Computed values

DFT-r2SCAN run on amorphous In-Zn oxide (In:Zn = 1:5), 60 Zn atoms, defect-free, quenched sample 4 (remark: not checked against measurements; a learned potential made the glass) finished: mean initial-state Zn 1s BE shift of the 50 atoms with 4 O nearest neighbors (vs. the overall Zn mean) = 0.02 eV, mean initial-state Zn 1s BE shift of the 9 atoms with 5 O nearest neighbors (vs. the overall Zn mean) = -0.23 eV
DFT-r2SCAN run on amorphous In-Ga-Zn-O (In:Ga:Zn = 3:2:1), 12 Zn atoms, undefected host, quenched structure no. 8 (remark: not checked against measurements; a learned potential made the glass) finished: mean initial-state Zn 1s BE shift of the 8 atoms with 4 O nearest neighbors (vs. the overall Zn mean) = 0.04 eV, mean initial-state Zn 1s BE shift of the 4 atoms with 5 O nearest neighbors (vs. the overall Zn mean) = -0.08 eV